Simulation summary

1. spinel In2MnO4, -1.5% biaxial strain in the (001) plane: AM05+U net magnetization 0.00 μB per atom
2. AlAu2Mn (space group Fm-3m, #225): PBE net magnetization 0.97 μB per atom [experiment: saturation moment per atom 1.05 μB (L21, spontaneous magnetisation at 4.2 or 5 K)]
3. CoCs2O4Si (space group Cmc2_1, #36), spins ferromagnetic: PBE+U net magnetization 0.38 μB per atom
4. Co2O3Sr (space group Cmmm, #65), spins alternating (001) planes: PBE net magnetization 0.00 μB per atom
5. MoSeO4 (space group P2/m): PBEsol net magnetization 0.00 μB per atom
6. CoO4Y2 (space group I4/mmm, #139), at 4 GPa: PW91 net magnetization 0.19 μB per atom
7. Cr2InLa2 (space group Pbam, #55): PBE net magnetization 0.00 μB per atom
8. Li5Co2Fe5O12 (space group C2): PBE+U net magnetization 1.29 μB per atom
9. Mn5Re2O12 (space group C2/m): r2SCAN net magnetization 1.21 μB per atom
10. CuKN2V (space group P-4m2, #115), -0.5% biaxial strain in the (001) plane: PBEsol (remark: doubtful) net magnetization 0.15 μB per atom
11. Co4Nb3Ti (space group P4/mmm, #123), -1% biaxial strain in the (001) plane: PW91 net magnetization 0.76 μB per atom
12. LiCrTiO4 (space group Imma), +1.6% biaxial strain in the (010) plane: PBEsol net magnetization 0.00 μB per atom